DFT results

* BaSrHf2O6 (P4/mmm), P4/mmm order with 67% unlike pairs: AM05 (remark: doubtful: it includes the strain energy of another functional's geometry) energy relative to the P4/mmm order with 33% unlike pairs 1.660 meV/atom